Calculated properties

The Cl interstitial in monoclinic GaCuOS [P21/c] was studied in the study of a defect (r²SCAN, against HSE06's band edges), where its defect formation energy (DFE) with EF at the center of the band gap, under defect-favoring growth conditions equals 1.11 eV and its formation energy of the interstitial with the Fermi level at midgap, referenced to the pure element equals -0.18 eV.
Within r2SCAN, tetragonal Bi5MnZr8Hf2 [I422] is found to have a G-modulus of 50 GPa and an elastic modulus of 130 GPa.